DFT results

evGW0@r2SCAN run on Mg3Cd3TeS3Se2 (Cm) finished: theoretical band-gap energy = 2.7 eV
TM run on CrGa2TeO8 (Cmmm), +2.4% biaxial strain in the (001) plane (remark: doubtful: the cell isn't fully relaxed) finished: theoretical band-gap energy = 0.2 eV